1. tetragonal Sc-In-Al compound Sc2InAl (space group P4/mmm, tetragonal): DFT-r2SCAN interband ε2 (0.5 eV) 46, interband ε2 (0.75 eV) 40, interband ε2 (1 eV) 26, interband ε2 (1.25 eV) 17, interband ε2 (1.5 eV) 18, interband ε2 (2 eV) 17
2. monoclinic HgGeI4 (space group C2/m, monoclinic): r2SCAN+rVV10 hole density of states mass 3.3 m_e, effective density of valence states at 300 K 1.5e+20 per cm³, distance to the next valence band 0.29 eV